Simulation summary

compound, system, functional, remark, "mean bond length in cation layer 1 (counted from the surface, mean of both faces) [Å]", "mean bond length in cation layer 2 (counted from the surface, mean of both faces) [Å]"
a free-standing (111) film of 4 cation layers cut from cubic (Fm-3m) ZrO2, "bare, held to its symmetry", r2SCAN+rVV10, not checked against measurements; keeps its phase only while its symmetry is held, 2.198, 2.196